Ti2Si [I4/mcm, #140]
functional: DFT-HSE06
remark: doubtful: it includes the strain energy of another functional's geometry
structural energy difference relative to the P-62m form: 2.89 meV atom⁻¹

ZrTiGe [I4/mmm, #139]
functional: DFT-HSE06
remark: doubtful: it includes the strain energy of another functional's geometry
structural energy difference relative to the P-62m form: 45.81 meV atom⁻¹

CaCuAl [I4/mmm]
functional: LDA (VWN)
remark: doubtful: it includes the strain energy of another functional's geometry
structural energy difference relative to the P-62m form: 17.78 meV atom⁻¹

Pd2Si [P4/nmm, #129]
functional: DFT-HSE06
remark: doubtful: it includes the strain energy of another functional's geometry
structural energy difference relative to the P-62m form: 73.48 meV atom⁻¹

ZrTiSi [I4/mmm, #139]
functional: WC
remark: doubtful: it includes the strain energy of another functional's geometry
structural energy difference relative to the P-62m form: 24.91 meV atom⁻¹

TiNbGe [I4/mmm]
functional: HSEsol
remark: doubtful: it includes the strain energy of another functional's geometry
structural energy difference relative to the P-62m form: 70.77 meV atom⁻¹

Ti2Ge [I4/mcm, #140]
functional: LDA (VWN)
remark: doubtful: it includes the strain energy of another functional's geometry
structural energy difference relative to the P-62m form: 57.99 meV atom⁻¹